Simulation summary

LiLa2FeO6 in #148 | r²SCAN+U | maximum local moment m_max 2.65 Bohr magnetons | μ_0M_s 0.00 T | E(lowest non-FM order) − E(FM) -9 meV per magnetic atom